Calculated properties

| crystal | case | functional | remark | intrinsic E_c from the steepest slope of the path (forward) [MV/cm] | ideal coercive field from the steepest point of the switching energy profile, backward [MV/cm] |
|---|---|---|---|---|---|
| scandium-doped ZrO2 in the polar Pca2_1 phase, Sc on 6.25% of cation sites with compensating V_O on 1.56% of O sites | (001) film at -3% biaxial strain, one quasi-random Zr30Sc2O63 cell, uniform polarization reversal with oxygen crossing the cation planes, through Pbcm | DFT (r2SCAN) | the same calculation in r2SCAN+rVV10 missed its lab check; real films switch at far lower fields | 16.2 | 16.9 |
| polar orthorhombic (Pca21) Hf0.5Zr0.5O2 with Ca on 3.12% of the cation sites and compensating vacancies on 1.56% of the O sites | (001) film at -2% biaxial strain, one quasi-random Zr16Hf15CaO63 cell, uniform polarization reversal with oxygen crossing the cation planes, through Pbcm | DFT (r2SCAN) | the same calculation in r2SCAN+rVV10 missed its lab check; real films switch at far lower fields | 19.8 | 20.1 |
| w-Ga0.75Sc0.25N:Gd with Gd at 4.17% of cation sites | stress-free, one quasi-random Ga34Sc12Gd2N48 cell, uniform polarization reversal through the layered hexagonal structure | DFT (r2SCAN) | the same calculation in r2SCAN+rVV10 missed its lab check; real films switch at far lower fields | 24.9 | 24.8 |
| HfO2:Ti (Pca2₁, Ti on 6.25% of cation sites) | (111) film at -3% biaxial strain, one quasi-random Hf30Ti2O64 cell, uniform polarization reversal with the polar and spacer layers swapping roles | DFT (PBEsol) | the same calculation in r2SCAN+rVV10 missed its lab check; real films switch at far lower fields | 15.2 | 14.4 |
| w-Al0.75Sc0.25N with Be at 18.8% of the metal sites and charge-balancing vacancies at 6.25% of the N sites | stress-free, one quasi-random Al27Sc12Be9N45 cell, uniform polarization reversal through the layered hexagonal structure | DFT-LDA | the same calculation in r2SCAN+rVV10 missed its lab check; real films switch at far lower fields | 8.8 | 9.7 |
| wurtzite Al0.67Sc0.33N with Ga on 16.7% of the cation sites | (0001) film at +3% biaxial strain, one quasi-random Al24Sc16Ga8N48 cell, uniform polarization reversal through the layered hexagonal structure | DFT-LDA | the same calculation in r2SCAN+rVV10 missed its lab check; real films switch at far lower fields | 9.5 | 9.2 |
| ZrO2:Sn (Pca2₁, Sn on 25% of cation sites) | stress-free, one quasi-random Zr24Sn8O64 cell, uniform polarization reversal with the polar and spacer layers swapping roles | r²SCAN+rVV10 | this method missed its lab check; real films switch at far lower fields | 3.9 | 5.4 |
| wurtzite AlN with Gd on 8.33% of the cation sites | (0001) film at -1% biaxial strain, one quasi-random Al44Gd4N48 cell, uniform polarization reversal through the layered hexagonal structure | DFT-LDA | the same calculation in r2SCAN+rVV10 missed its lab check; real films switch at far lower fields | 38.6 | 38.5 |
| w-ZnO:Mg with Mg at 8.33% of cation sites | stress-free, one quasi-random Zn44Mg4O48 cell, uniform polarization reversal through the layered hexagonal structure | DFT (PBEsol) | the same calculation in r2SCAN+rVV10 missed its lab check; real films switch at far lower fields | 18.0 | 17.3 |
| HfO2:Ti (Pca2₁, Ti on 12.5% of cation sites) | stress-free, one quasi-random Hf28Ti4O64 cell, uniform polarization reversal with oxygen crossing the cation planes, through Pbcm | DFT-LDA | the same calculation in r2SCAN+rVV10 missed its lab check; real films switch at far lower fields | 16.7 | 16.6 |
| wurtzite-phase Al0.83Sc0.17N in which 2.08% vacancies on the cation sublattice are compensated by 2.08% vacancies on the nitrogen sublattice | stress-free, one quasi-random Al39Sc8N47 cell, uniform polarization reversal through the layered hexagonal structure | DFT (PBEsol) | the same calculation in r2SCAN+rVV10 missed its lab check; real films switch at far lower fields | 12.4 | 14.5 |
| Zn/Hf co-substituted wurtzite GaN with cation-site fractions of 4.17% Zn and 4.17% Hf | stress-free, one quasi-random Ga44Zn2Hf2N48 cell, uniform polarization reversal through the layered hexagonal structure | DFT (PBEsol) | the same calculation in r2SCAN+rVV10 missed its lab check; real films switch at far lower fields | 34.6 | 33.8 |
| HfO2 in the polar orthorhombic Pca2_1 phase | (101) film at -2% biaxial strain, uniform polarization reversal with oxygen crossing the cation planes, through Pbcm | DFT-LDA | the same calculation in r2SCAN+rVV10 missed its lab check; real films switch at far lower fields | 16.2 | 16.4 |
| wurtzite Al0.75Sc0.25N with Y on 16.7% of the cation sites | (0001) film at +3% biaxial strain, one quasi-random Al28Sc12Y8N48 cell, uniform polarization reversal through the layered hexagonal structure | DFT-LDA | the same calculation in r2SCAN+rVV10 missed its lab check; real films switch at far lower fields | 8.3 | 8.2 |
| orthorhombic Pca2_1 HfO2 doped with Sn on 6.25% of the cation sites, with uncompensated vacancies on 1.56% of the O sites | stress-free, one quasi-random Hf30Sn2O63 cell, uniform polarization reversal through the tetragonal structure | DFT (PBEsol) | the same calculation in r2SCAN+rVV10 missed its lab check; the tetragonal structure is distorted; real films switch at far lower fields | 15.8 | 11.8 |
| orthorhombic Pca2_1 Hf0.5Zr0.5O2 doped with Si on 3.12% of the cation sites, with uncompensated vacancies on 1.56% of the O sites | stress-free, one quasi-random Zr16Hf15SiO63 cell, uniform polarization reversal with the polar and spacer layers swapping roles | DFT (r2SCAN) | the same calculation in r2SCAN+rVV10 missed its lab check; real films switch at far lower fields | 12.4 | 23.1 |